Simulation summary

At the PBEsol+SOC level, MgZr₃P in Pm3̄m, cubic shows a density of states within about 0.2 eV of the Fermi energy of 0.685 states/eV per atom.